Simulation summary

compound & symmetry & functional & principal EFG component V_zz at the Fe site [×10²¹ V/m²] & iron electric field gradient (EFG) asymmetry parameter & principal EFG component V_zz at the Si site [×10²¹ V/m²] & silicon electric field gradient (EFG) asymmetry parameter \\
\hline
Mn13FeSi2O22 & P-3m1 & r²SCAN+U & 3.37 & 0.00 & -0.69 & 0.00 \\